Computed values

| crystal | space group | system | functional | result |
|---|---|---|---|---|
| silver mercury hydride AgHgH3 | Pm-3m | - | DFT (PBEsol) | volume 11 Å³ per atom |
| niobium tungsten molybdenum oxide Nb2WMoO8 | C2/m | biaxially strained by +1.6% in the (100) plane | RPBE | density of states within about 0.4 eV of the Fermi level 0.451 states/eV per atom; spin polarisation near the Fermi level -6.28 %; largest spin moment on one atom 1.040 μB |
| hafnium arsenide HfAs | Fm-3m | - | r2SCAN meta-GGA | density of states within about 0.2 eV of the Fermi level 0.441 states/eV per atom; mean Fermi velocity 8.539 10⁵ m/s; shear modulus (Hill average) 68.99 GPa; Young's modulus (Hill average) 177.3 GPa; elastic constant C11 333.8 GPa; elastic constant C12 39.01 GPa |
| HfMoN2 | P-3m1 | - | PET-OMat-S (machine-learned potential) | formation energy -0.9 eV per atom |